two-atom system of uncharged Al and Cl in free space, most stable electronic state found within the spin-unrestricted approach | scalar-relativistic r2SCAN | S² expectation value at an internuclear distance of 0.125 Å: 0.00 | S² expectation value at an internuclear distance of 0.15 Å: 0.00 | S² expectation value at an internuclear distance of 0.2 Å: 0.00 | S² expectation value at an internuclear distance of 0.25 Å: 0.00 | S² expectation value at an internuclear distance of 0.3 Å: 2.01 | S² expectation value at an internuclear distance of 0.35 Å: 2.00
Fe (#229), tensile axis ∥ [111], all other σ$_{ij}$ = 0 | RPBE (remark: functionals differ widely for this metal) | true axial stress σ$_{t}$ under 1% tensile strain: 1.96 GPa | true axial stress σ$_{t}$ under 2.5% tensile strain: 4.02 GPa | true axial stress σ$_{t}$ under 5% tensile strain: 6.97 GPa | true axial stress σ$_{t}$ under 7.5% tensile strain: 10.3 GPa | true axial stress σ$_{t}$ under 10% tensile strain: 13.8 GPa | true axial stress σ$_{t}$ under 12.5% tensile strain: 16.9 GPa
the aqueous cleavage of the Y-O bond of Y(OH)F(H2O)-OY(OH)2(H2O) (a cluster model of Y2O3) by H3PO4, 3 further explicit waters, etchant at 1 mol/L, a path on which the metal first binds the new group | ωB97M-V/SMD//B3LYP-D4 (remark: this method missed its lab check; in ωB97M-V/SMD it lies below a neighboring minimum, so is no barrier from that side; includes the metal's uptake of water; the metal may hold too few waters; forms with a further bridge, which can be much lower, were left out) | ΔG(separated reactants → H-transfer TS3) at 25 °C: -153.4 kJ/mol
Co(0001) (clean surface), reaction MoO2Cl2 → MoO2Cl* + Cl* at a full inhibitor layer of acetic acid (bound by AcOH → C2H3O2* + ½ H2; 6.8 per nm²), 1.47 nm² of surface per supercell | r2SCAN+rVV10 (remark: not checked against measurements) | reaction energy with the products still adsorbed, referenced to the separated reactants: -0.04 eV